DFT results

rev-vdW-DF2 predicts that H2(ad) on a Rh(111) slab preloaded with 1.3 acac ligands per nm² (1.57 nm² cell, acac: acetylacetonate) (remark: it may split as it lands) has a shortest adsorbate-to-substrate H–Rh bond distance of 1.68 Å and an intra-adsorbate H–H bond length of 0.93 Å.